1. clean W(110) surface, Cl atom (bonded to Ta) of intact adsorbed TaCl5, θ = 0.88 nm⁻²: r2SCAN ΔSCF on r2SCAN+rVV10 geometries (remark: not checked against measurements; partly dissociated, with a bond stretched by over 18%; at best metastable, as a reacted form is lower) initial-state part of the Cl 2p3/2 shift (relative to Cl bonded to Ta in gaseous TaCl5, a mean over 5 such atoms, after adding the adsorbate-free surface's work function) -0.83 eV